SevenNet-l3i5 (machine-learned potential) gives Hf4GeSiN8 (space group C2/m) a volume per atom of 12.0 Å³/atom.
HSE06@PBE predicts that a neutral Hf antisite on the Zr site (site 2 of 2) in ordered Hf₀.₂₅Zr₀.₇₅O₂ (space group Pmm2, No. 25) (24-atom supercell) has a calculated largest energy gap near the Fermi level of 6.216 eV and a calculated energy gap between occupied and unoccupied states of 6.216 eV.
r²SCAN gives a neutral Ti vacancy defect (next to 6 N) in Ti₃CN₂ (space group P3̄m1, No. 164) (24-atom supercell) an electronic DOS in a window of about ±0.4 eV centered on the Fermi energy of 0.234 states/eV per atom.
GGA-PBE gives a (001)-oriented ordered W₀.₅Mo₀.₅ surface (space group Imma, No. 74) (13.5 Å slab) a mean nearest-neighbour distance of 2.692 Å, a height difference between the highest and lowest nuclei in the film of 11.10 Å and a minimum distance between any two atoms of 2.648 Å.